First-principles data

Q: What does GGA-PBE give for the t-hafnium oxide(100) surface (3.6 Å film) (remark: doubtful: it includes the strain energy of another functional's geometry)?
A: The E_surf is 0.85 J m⁻².

Task: estimate the PET-MAD-S 1.6 (machine-learned potential) result for the tetragonal IrZr2(101) surface in I4/mcm (10.6 Å film).
Answer: E_surf 1.91 J m⁻²

Task: estimate the GGA-PBEsol result for the C11b Al2Fe(100) surface (8.9 Å film) (remark: doubtful).
Answer: E_surf 2.76 J m⁻²

Task: estimate the GGA-PBE result for the orthorhombic SnCuNi2(100) surface in Ama2 (8.6 Å film).
Answer: E_surf 1.14 J m⁻²